DFT results

## bare α-Al2O3(0001), F atom (in C2H6FSi; bonded to Si, and to Al of the surface) of reacted SiMe3F (split into C2H6FSi (on Al and O) and CH3 (on Al)), coverage 0.73 per nm²
r2SCAN ΔSCF on r2SCAN+rVV10 geometries results
remark: its lab check passed, but had no case like this; other products may be lower
F 1s core-level binding energy (CLBE, from the surface's pre-adsorption vacuum level, aligned to one measured peak): 692.79 eV

## tetragonal ordered Ge₀.₂₅Si₀.₇₅ (space group P4̄m2, tetragonal), In_Si center, ordered alloy, Wyckoff position 2g with 2 Si and 2 Ge neighbors at an average distance of 2.38 Å
DD-RSH-CAM results
remark: may be too deep; this method missed its lab check
ε(-/0) − Ev: 0.21 eV
Ec − ε(-/0): 0.68 eV

## the reaction HCN* → CH* + N* on Si-terminated C54-TiSi2(111)
optB88-vdW//rev-vdW-DF2 results
remark: the same calculation in rev-vdW-DF2 missed its lab check
Ea from the adsorbed reactant: 1.10 eV
saddle-point energy with respect to the gaseous reactant: -0.58 eV

## Ti(N(CH3)2)2(NH2)Cl adsorbed on N/Ti-terminated TiN(100)
rev-vdW-DF2 results
remark: this method missed its lab check
formation energy with Ti(s), CH₄(g), NH₃(g), HCl(g) and H₂(g) as reference species: -2.45 eV

## single H trapped at an O vacancy in amorphous In–Zn–O with an In:Zn cation ratio of 2:1, site mean
r2SCAN + transition-state theory results
remark: a learned potential made the glass; not checked against measurements; in r2SCAN it would probably ionise first at some sites
log₁₀ Γ (Γ in s⁻¹), minimum-barrier hop from metal-bonded H to hydroxyl, charge +1, T = 100 °C: -1.4
log₁₀ Γ (Γ in s⁻¹), minimum-barrier hop from metal-bonded H to hydroxyl, charge +1, T = 250 °C: 2.7
log₁₀ Γ (Γ in s⁻¹), minimum-barrier hop from metal-bonded H to hydroxyl, charge +1, T = 400 °C: 5.1

## elementary step SiCl₃N(C(CH₃)(NCH₃))(CH₃)* → SiCl₃* + Me-amd* over Ni-terminated δ-Ni₂Si(100) in the b < a < c setting, Me-amd: N,N'-dimethylacetamidinate
harmonic transition-state theory on optB88-vdW//rev-vdW-DF2 results
remark: the same calculation in rev-vdW-DF2 missed its lab check on barriers; DFT didn't follow the whole path; further bonds break past the saddle
log10 of the reverse rate constant in s⁻¹ at 300 °C, per site at unit coverages: -0.8
log10 of the reaction probability per gas-surface collision at 300 °C: 0.0

## slab of Ge(110) whose top-layer atoms are each capped with one H, etch step (*Ge)(*GeH)GeF2 + HF(g) → (*Ge)GeF3 + *GeH2 (HF breaking the Ge-Ge chain bond; once the site has reacted with 1 HF), A_cell = 1.36 nm²
transition-state theory on HSE06-D3(BJ)//r2SCAN+rVV10 results
remark: r2SCAN+rVV10 missed its lab check on barriers
common logarithm of the rate in s⁻¹ per empty site for crossing the barrier from the gas at 1 Torr and 25 °C: -20.1
common logarithm of the rate in s⁻¹ per empty site for crossing the barrier from the gas at 1 Torr and 250 °C: -10.4
common logarithm of the rate in s⁻¹ per empty site for crossing the barrier from the gas at 1 Torr and 600 °C: -5.1
log10 of the elementary-step rate constant in s⁻¹ from the adsorbed state at T = 25 °C: -15.3
log10 of the elementary-step rate constant in s⁻¹ from the adsorbed state at T = 250 °C: -3.6
log10 of the elementary-step rate constant in s⁻¹ from the adsorbed state at T = 600 °C: 2.6

## amorphous indium gallium zinc oxide with an atomic ratio of In:Ga:Zn = 4:2:3, O atom (bonded to 2 In and 1 Zn; 3.45 Å from the defect) at an O vacancy holding two H (charge +2; as one H on metal and a hydroxyl; the missing O was bonded to 1 In, 1 Ga and 2 Zn; nearest metals Ga at 1.8 Å, Zn at 2.1 Å, In at 2.5 Å, Zn at 2.9 Å and Zn at 3.5 Å)
HSE06 on r2SCAN geometries results
remark: such values missed their lab check; a learned potential made the glass
electric quadrupole coupling constant C_Q of the O-17 nucleus: -4.27 MHz

## an O vacancy with added N near the interface of amorphous HfO2 on amorphous InGaZn4O7, 1.0 Å into the amorphous HfO2 from interface 1
HISS results
remark: one site in one model; the defect moves or rebonds away from this site; a lower structure may be missing; a nearby site is lower; a lower state of another sort isn't counted; includes a wider rearrangement of the stack; not checked against measurements
energy released on binding a free N atom, with the Fermi level at the valence-band maximum of amorphous InGaZn₄O₇: 3.17 eV
binding energy Eb referenced to an isolated N atom, positive for a bound state, for the Fermi level at the middle of the amorphous InGaZn₄O₇ band gap: 1.47 eV

## first transition state in the aqueous cleavage of the Si-Si bond of Si(SiH3)2(OH)-SiH3 (a cluster model of silicon) by HF with acetic acid, 3 further explicit waters, etchant at 1 mol/L, its parts already together, associative path; at this point: Si-F forms
ωB97M-V/SMD//B3LYP-D4 results
Wiberg index of the scissile Si–Si bond to the leaving group: 0.88
central Si atomic charge (IAO): 0.63 e
IAO atomic charge on the departing Si atom: 0.26 e
forming-bond Si–F Wiberg index: 0.20

## low-density amorphous InGaZnO₄ (4.75 g/cm³), In atom (neighbours O at 2.04, 2.06, 2.20 and 2.25 Å; nearest metal In at 3.26 Å; 2.31 Å from the defect) with the most spin in its sphere at an O vacancy (charge +1; the missing O was bonded to 3 In; nearest metals In at 2.1 Å, In at 2.3 Å, In at 2.5 Å, Ga at 3.2 Å and Zn at 3.6 Å)
LAK on r2SCAN geometries results
remark: not checked against measurements; a learned potential made the glass; it may ionize in a larger cell; the isotropic part lacks core polarization; this form is never the stable one in HSE06
isotropic part of the ¹¹⁵In hyperfine tensor: 1400 MHz
principal ¹¹⁵In hyperfine coupling constant of least magnitude: 1385 MHz
A_mid(¹¹⁵In) (hyperfine principal value of intermediate magnitude): 1389 MHz
¹¹⁵In hyperfine interaction along the principal axis of strongest coupling: 1427 MHz

## SiO₂-on-silicon system with (110) substrate orientation, Si atom (bonded to 4 Si at 2.36 to 2.64 Å; 2.1 Å from the defect's centre; 6.9 Å into the Si from the interface) at a Si vacancy (charge -2; 6.7 Å into the Si from the interface) in a stack
PBEsol ΔSCF on HSE06 geometries results
remark: atoms' shifts narrowly missed their lab check; one small model of the interface; the frozen core made Si's shifts 12% too large in test molecules
binding-energy shift of the Si 2p photoemission line from its mean position in the defect-free Si interior: -0.85 eV
Si 2p core-level shift in the initial-state approximation, relative to the average for atoms inside the silicon in the absence of the defect: -0.68 eV
core-hole relaxation contribution to the Si 2p photoelectron binding-energy shift, with zero at the mean line inside the defect-free silicon: -0.17 eV